Computed values

nitrogen on the oxygen site with added hydrogen near the interface of a-Al2O3 on a-InGaZnO4, 2.5 Å into the amorphous InGaZnO4 from interface 1
functional: HSE06
remark: one site in one model; the passivant doesn't stay bonded at the defect; this method missed its lab check
isotropic N-14 hyperfine coupling of the atom with the most spin (charge state +4): 32.6 MHz

Sn(NMe2)4 adsorbed on bare InP(110), coverage 0.68 per nm², reacted: split into SnC6H18N3 (on In) and C2H6N (on P), 1 Sn-N bond opened
functional: HSE06-D3//r2SCAN+rVV10
remark: the same calculation in r2SCAN+rVV10 missed its lab check; other products may be lower
reactive adsorption energy from the gas (negative if exothermic): -2.70 eV

gas-phase ion-pair formation e⁻ + HfCp(NMe2)2 → Hf(NMe2)2⁺ + Cp⁻ + e⁻
functional: B2GP-PLYP-D3(BJ)//ωB97X-D3(BJ)
remark: not checked against measurements
thermochemical threshold energy at 0 K: 8.19 eV

beta-N4Si3 (space group P6_3/m, no. 176), Ge atom occupying a N lattice site, charge -2, spin 1/2, on the N site with 3 Si at a mean 1.74 Å, about Cs symmetry, nucleus: Si with 4 N at 1.67 to 1.74 Å, 3.05 Å from the atom with the most spin, mean of 2 alike
functional: DD-PBE0 on HSE06 geometries
remark: this charge is never the stable one; the isotropic part lacks core polarization
isotropic ²⁹Si hyperfine coupling a: -111 MHz
axial ²⁹Si hyperfine coupling b (A∥ = a + 2b): -5.95 MHz

gas-phase dissociative ionization e⁻ + Zn(OH)(hfac) → Zn(hfac)⁺ + OH + 2 e⁻, hfac: hexafluoroacetylacetonato
functional: PBE0-D3(BJ)//ωB97X-D3(BJ)
remark: not checked against measurements
thermochemical threshold energy at 0 K: 11.83 eV

reaction 3 MoH2Cp2(g) + SiCl4(g) + 8 H2(g) → Mo3Si(s) + 3 CpH(g) + 15/2 C2H4(g) + 4 HCl(g)
functional: rev-vdW-DF2
remark: this method missed its lab check, putting depositions too far uphill
electronic reaction energy: 2.00 eV
reaction free energy with each gas at 1 bar (200 °C): -0.28 eV
reaction free energy with each gas at 1 bar (300 °C): -0.98 eV
reaction free energy with each gas at 1 bar (400 °C): -1.63 eV

amorphous-phase AlOF, reaction Al* + 3 F* + 2 HI(g) → Al vacancy + AlFI2(g) + 2 HF(g) at a top Al atom (originally bonded to 4 F and 2 O), in a rebuilt form of the surface, 1.39 nm² cell
functional: r2SCAN+rVV10
remark: this method missed its lab check on which materials etch; one site of one small amorphous model
overall reaction energy per atom removed: 6.23 eV

substitutional Sb on the Si site at the Si-terminated CoSi2(111)/β-Si3N4(0001) coincidence interface, one solute atom per 0.49 nm², matched at 4:1 surface cells, rotated by 0°, Si3N4 strained by -1.2% and -1.2%
functional: r²SCAN
remark: not checked against measurements; an idealized interface, with no sites tried inside the Si3N4
segregation energy from a substitutional site in bulk CoSi2 (negative if bound) (most stable site): -0.22 eV

disordered RuO2 layer on Ru(0001), with 3.8 OH per nm² (a model of ruthenium's native oxide), reaction O-H* + HfCl4 → O-HfCl3* + HCl at a full inhibitor layer of acetylacetone (enol) (bound by Hacac + OH* → C5H7O2* + H2O; 2.5 per nm²), less one molecule per cell,, 1.57 nm² cell, gas at 10 Pa
functional: transition-state theory on optB88-vdW//r2SCAN+rVV10
remark: not checked against measurements; an unconfirmed saddle; its electronic state is in doubt; one patch of a glass that a learned potential made; with estimated vibrations
Arrhenius activation energy of the reaction from the adsorbed state (250 °C): 0.14 eV
log10 of the rate constant of the reaction from the adsorbed state in s⁻¹ (250 °C): 11.8
log10 of the reaction probability per collision (250 °C): 0.0

gas-phase reaction ReEt(CO)5 → ReEt(CO)4 + CO
functional: a collision-limit estimate on ωB97M-V//PBE0-D3(BJ)
remark: not checked against measurements
log10 of an upper bound on the high-pressure rate constant in s⁻¹ (200 °C): 4.8
log10 of an upper bound on the high-pressure rate constant in s⁻¹ (300 °C): 7.0
log10 of an upper bound on the high-pressure rate constant in s⁻¹ (400 °C): 8.5

the reaction SiC* → C* + Si* on Rh(111)
functional: harmonic transition-state theory on r2SCAN+rVV10//rev-vdW-DF2
remark: the same calculation in rev-vdW-DF2 missed its lab check on barriers; the slab's lower magnetic state isn't used
log10 of the forward rate constant in s⁻¹ (200 °C): 10.2
log10 of the forward rate constant in s⁻¹ (300 °C): 10.6
log10 of the forward rate constant in s⁻¹ (400 °C): 10.9
log10 of the backward rate constant in s⁻¹ (300 °C, per site at unit coverages): 5.8

O-site vacancy in amorphous quaternary In–Ga–Zn–O, In:Ga:Zn = 2:1:3
functional: HISS + transition-state theory with r2SCAN prefactors
remark: a learned potential made the glass; not checked against measurements
standard deviation over samples of the activation energy of the defect's diffusivity (charge +2, 100 to 400 °C): 0.32 eV